the aqueous conversion of [Ge(OH)5]⁻ (trigonal bipyramidal, singlet) to [GeO(OH)3]⁻ (tetrahedral, singlet), balanced by liquid water by r2SCAN-D4/SMD//B3LYP-D4 with no outer waters (remark: not checked against measurements) -> ΔG° at 25 °C 15.8 kJ mol⁻¹
aqueous conversion of [Hf(H3SiO4)(OH)4(H2O)]⁻ (octahedral, singlet, ligand bound by 1 O, protonated at O ×3) to [Hf(H3SiO4)(OH)4]⁻ (trigonal bipyramidal, singlet, ligand bound by 1 O, protonated at O ×3), balanced by liquid water; ligand, in any protonation state: silicate by LC-ωPBE-D3(BJ)/SMD//B3LYP-D4 with no outer waters (remark: not checked against measurements) -> ΔG° at 25 °C 6.1 kJ mol⁻¹
aqueous conversion of [NbOF4(H2O)]⁻ (distorted octahedral, singlet) to [NbOF4]⁻ (square pyramidal, singlet), water in the balanced reaction taken as liquid by ωB97M-V/SMD//B3LYP-D4 with no outer waters (remark: not checked against measurements) -> ΔG° at 25 °C 9.7 kJ mol⁻¹
aqueous conversion of [Si(C2H4NO2)(OH)3] (trigonal bipyramidal, singlet, ligand bound by 1 O on N and 1 carbonyl O, protonated at amide N) to [Si(C2H4NO2)(OH)3] (tetrahedral, singlet, ligand bound by 1 O on N, protonated at amide N), ligand, in any protonation state: acetohydroxamate by r2SCAN-D4/SMD//B3LYP-D4 with no outer waters (remark: not checked against measurements) -> ΔG° at 25 °C 6.9 kJ mol⁻¹
aqueous conversion of [Bi(SO4)(H2O)6]⁺ (capped trigonal prismatic, singlet, ligand bound by 1 sulfuryl O) to [Bi(SO4)(H2O)6]⁺ (square antiprismatic, singlet, ligand bound by 2 sulfuryl O), ligand, in any protonation state: sulfate by ωB97M-V/SMD//B3LYP-D4 with no outer waters (remark: not checked against measurements) -> ΔG° at 25 °C 0.2 kJ mol⁻¹
aqueous conversion of [Zr(NO3)(OH)(H2O)5]²⁺ (dodecahedral, singlet, ligand bound by 2 O) to [Zr(NO3)(OH)(H2O)6]²⁺ (dodecahedral, singlet, ligand bound by 1 O), balanced by liquid water; ligand, in any protonation state: nitrate by r2SCAN-D4/SMD//B3LYP-D4 with no outer waters (remark: not checked against measurements) -> ΔG° at 25 °C 15.5 kJ mol⁻¹
aqueous conversion of [LaF2(H2O)6]⁺ (dodecahedral, singlet) to [LaF2(H2O)5]⁺ (capped trigonal prismatic, singlet), water in the balanced reaction taken as liquid by r2SCAN-D4/SMD//B3LYP-D4 with no outer waters (remark: not checked against measurements) -> ΔG° at 25 °C 2.0 kJ mol⁻¹
the aqueous conversion of [Sr(C6H5O7)(H2O)5]⁻ (dodecahedral, singlet, ligand bound by 1 alcohol OH and 2 carboxyl O, protonated at coordinated alcohol O) to [Sr(C6H5O7)(H2O)5]⁻ (dodecahedral, singlet, ligand bound by 3 carboxyl O, protonated at alcohol O), ligand, in any protonation state: citrate by PBE0-D3(BJ)/SMD//B3LYP-D4 with no outer waters (remark: not checked against measurements) -> ΔG° at 25 °C 15.9 kJ mol⁻¹
the aqueous conversion of [Cu(H2P2O7)(H2O)5] (octahedral, doublet, ligand bound by 1 phosphoryl O, protonated at phosphoryl O ×2) to [Cu(H2P2O7)(H2O)4] (square pyramidal, doublet, ligand bound by 1 phosphoryl O, protonated at phosphoryl O ×2), balanced by liquid water; ligand, in any protonation state: pyrophosphate by ωB97M-V/SMD//B3LYP-D4 with no outer waters (remark: not checked against measurements) -> ΔG° at 25 °C 1.8 kJ mol⁻¹
octahedral-to-trigonal-bipyramidal conversion of singlet [SnF3(OH)2(H2O)]⁻ into singlet [SnF3(OH)2]⁻ in water, water in the balanced reaction taken as liquid by r2SCAN-D4/SMD//B3LYP-D4 with no outer waters (remark: not checked against measurements) -> ΔG° at 25 °C 16.6 kJ mol⁻¹
the aqueous conversion of [Cd(C6H5O7)(H2O)5]⁻ (capped trigonal prismatic, singlet, ligand bound by 1 alcohol OH and 1 carboxyl O, protonated at coordinated alcohol O) to [Cd(C6H5O7)(H2O)3]⁻ (octahedral, singlet, ligand bound by 1 alcohol OH and 2 carboxyl O, protonated at coordinated alcohol O), balanced by liquid water; ligand, in any protonation state: citrate by PBE0-D3(BJ)/SMD//B3LYP-D4 with no outer waters (remark: not checked against measurements) -> ΔG° at 25 °C -16.0 kJ mol⁻¹
aqueous conversion of [In(C7H5O2)(H2O)5]²⁺ (octahedral, singlet, ligand bound by 1 carboxyl O) to [In(C7H5O2)(H2O)6]²⁺ (pentagonal bipyramidal, singlet, ligand bound by 1 carboxyl O), balanced by liquid water; ligand, in any protonation state: benzoate by PBE0-D3(BJ)/SMD//B3LYP-D4 with no outer waters (remark: not checked against measurements) -> ΔG° at 25 °C 26.9 kJ mol⁻¹